Rb₃Ag₂HgCl₉ (P3̄m1, trigonal) by r²SCAN+rVV10 → N(E_F) with SOC 0.21 per eV per atom
TaIrGa (P6̄m2, hexagonal) by DFT (r2SCAN) → N(E_F) with SOC 0.36 per eV per atom
Ga₂SnBi₂ (P4/mbm, tetragonal) by r²SCAN+rVV10 → N(E_F) with SOC 0.50 per eV per atom
Ca₂Rh₂In₃Sn (Cm, monoclinic) by DFT (r2SCAN) → N(E_F) with SOC 0.48 per eV per atom
Hf₈RuTe₆ (Pmmn, orthorhombic) by DFT (r2SCAN) → N(E_F) with SOC 0.46 per eV per atom
ZrAgAu₆ (C2/m, monoclinic) by DFT (r2SCAN) → N(E_F) with SOC 0.38 per eV per atom
Nb12IrAu3 (Pmmm) by DFT (r2SCAN) → N(E_F) with SOC 1.23 per eV per atom
Y₉Mg₅Pt₄ (P4/mmm, tetragonal) by DFT (r2SCAN) → N(E_F) with SOC 0.71 per eV per atom, E_coh (SOC) 4.36 eV/atom
HfCu₅Au₆ (Immm, orthorhombic) by DFT (r2SCAN) → N(E_F) with SOC 0.30 per eV per atom
HfFeCo₂B (P4/mmm, tetragonal) by DFT (r2SCAN) → N(E_F) with SOC 0.44 per eV per atom, E_coh (SOC) 5.45 eV/atom
Zr2FeIr3 (R-3m) by DFT (r2SCAN) → N(E_F) with SOC 0.74 per eV per atom, E_coh (SOC) 6.57 eV/atom
SrRuIrP₂ (I4̄m2, tetragonal) by DFT (r2SCAN) → N(E_F) with SOC 0.29 per eV per atom